DFT results

amorphous In-Ga-Zn-O (In:Ga:Zn = 1:4:1), Ga atom (bonded to 4 O; 3.84 Å from the defect) at interstitial H (charge +1; as a hydroxyl; nearest metals Zn at 2.4 Å, In at 2.7 Å, In at 2.8 Å, Zn at 2.9 Å and Ga at 3.2 Å) / LAK on r2SCAN geometries (remark: such values missed their lab check; a learned potential made the glass) / C_Q(⁷¹Ga) 12.9 MHz
a-In-Ga-O (cation ratio In:Ga = 1:5), Ga atom (neighbours O at 1.85, 1.89 and 1.93 Å; H at 1.55 Å; nearest metal Ga at 3.06 Å; 1.55 Å from the defect) at interstitial H (charge -1; as H on metal; nearest metals Ga at 1.6 Å, Ga at 2.9 Å, In at 3.4 Å, In at 3.4 Å and Ga at 3.5 Å) / DFT-r2SCAN (remark: such values missed their lab check; a learned potential made the glass; usually not the lowest form at this charge; the sign means little, as η is near 1) / C_Q(⁷¹Ga) -21.3 MHz / EFG asymmetry parameter η 0.96
a-In-Ga-O (cation ratio In:Ga = 1:2), Ga atom (with a share of the trapped electrons; neighbours O at 1.84, 1.92 and 1.99 Å; nearest metal In at 2.58 Å; 4.33 Å from the defect) at interstitial H (charge -1; as a hydroxyl; nearest metals Ga at 2.4 Å, In at 2.7 Å, Ga at 2.8 Å, Ga at 3.1 Å and Ga at 3.2 Å) / LAK on r2SCAN geometries (remark: such values missed their lab check; a learned potential made the glass; metals trap two of the electrons, and in HSE06 such forms are almost never as stable as charge +1; includes a lasting rearrangement of the glass; the sign means little, as η is near 1) / C_Q(⁷¹Ga) 28.3 MHz / EFG asymmetry parameter η 0.91
Ga2O3 (amorphous), Ga atom (bonded to 4 O; to 5 O without the defect; 3.47 Å from the defect) at an O vacancy (charge +2; the missing O was bonded to 3 Ga; nearest metals Ga at 1.9 Å, Ga at 1.9 Å, Ga at 2.0 Å, Ga at 3.1 Å and Ga at 3.2 Å) / LAK on r2SCAN geometries (remark: such values missed their lab check; a learned potential made the glass) / C_Q(⁷¹Ga) 26.7 MHz
a-Ga-Zn-O (cation ratio Ga:Zn = 5:1), Ga atom (bonded to 5 O at 1.90 to 1.96 Å) (the higher in coupling of 2 such), pristine, quenched model 4 / r2SCAN with semicore states (remark: such values missed their lab check; a learned potential made the glass) / C_Q(⁷¹Ga) 21.2 MHz
amorphous Ga-Zn oxide (Ga:Zn = 2:1), Ga atom (bonded to 4 O; to 5 O without the defect; 3.90 Å from the defect) at interstitial H (charge -1; as H on metal; nearest metals Ga at 1.6 Å, Zn at 2.1 Å, Ga at 2.3 Å, Ga at 2.9 Å and Ga at 3.1 Å) / HSE06 on r2SCAN geometries (remark: such values missed their lab check; a learned potential made the glass; usually not the lowest form at this charge; includes a lasting rearrangement of the glass) / C_Q(⁷¹Ga) 10.5 MHz